Simulation summary

crystal	space group	case	method	remark	result
Hf1 Li4 O6 Zr1	C2	-	HSE06@PBE	-	calculated band gap 6.03 eV
Mo1 S1 Te1	P-3m1	-	PBE+D3(BJ)	-	volume 20.5 Å³/atom
Al2PSb	R3m	-	DFT-HSE06	-	calculated smallest direct gap 1.111 eV
Fe1 Mn1 Ni2	P4/mmm	-	DFT-PBE	-	lattice constant a 2.626 Å; lattice constant c 6.867 Å; density 8.000 g/cm³; mean distance to the nearest neighbour 2.519 Å; shortest distance between two atoms 2.508 Å
Al1 Ga1 Se8 V2	C2	-	DFT-PBE	doubtful: it includes the strain energy of another functional's geometry	energy of mixing from GaVSe4 and AlVSe4 in the I-4 structure -0.405 meV/atom
La3 O14 Y1 Zr4	R-3m	-	SevenNet-0+D3(BJ) (machine-learned potential)	-	volume 14.2 Å³/atom
Ag1 Al1	P3m1	Li_Ag (site 1 of 4), site fraction 1/16	DFT-PBEsol	-	lattice constant a 2.869 Å; lattice constant c 18.28 Å; mean distance from the doped site to its 12 nearest neighbours 2.864 Å; change in volume per atom -0.419 %
Cl1 Cu1	-	(110)-oriented film, ~9 Å thick, outermost Cl replaced by F	PBE+D3(BJ)	-	electron affinity 4.05 eV